{"compound": "palladium monosilicide", "space_group": "Pnma", "system": "cleavage on the (001) plane, MnP-type, b < a < c setting, stepped fracture surface in a 6.56 Å by 6.56 Å cell with a 116° angle between its edges", "method": "RPBE on rescaled r²SCAN geometries", "remark": "not checked against measurements", "relaxed W_sep (two-surface total, lowest-energy r2SCAN geometry found) [J/m2]": 1.98}